Calculated properties

Crystal	Space group	Functional	CIELAB lightness	CIELAB red-green coordinate a*	b*	CIELAB chroma C*
La7Ni16	I-42m	r2SCAN	78	1	0.00	1
Ca$_{3}$CuGa$_{3}$	C2/m	r2SCAN	81	0.00	6	6